We ran Boltzmann equation in r2SCAN+rVV10 on Bi$_4$Se$_3$S$_3$ [R3m, #160] and found that its relative coherence contribution to the lattice thermal conductivity at 300 K (BTE, r2SCAN) is 10.79 %, its mean relative phonon linewidth at 300 K (BTE, r2SCAN) is 3.98 % and its orientation-averaged phonon thermal conductivity at 300 K from r²SCAN Boltzmann transport calculations is 2.04 W/(m·K).